| formula | system | method | remark | harm. freq. [cm-1] |
|---|---|---|---|---|
| Q³ α-cristobalite SiO2(101) surface (4.9 SiOH nm⁻²) | band of the bend of CH bonded to two O (the lower in wavenumber of 2 such; one mode per cell) at the reacting site after the step O-Ru(C5H5)* + HCOOH → O-Ru(O2CH)* + CpH (earlier: RuCp2 binds at O-H and loses Cp as CpH), 1.6 nm² cell | DFT (PBEsol) | such values missed their lab check in r2SCAN+rVV10; the product may have lower forms | 924 |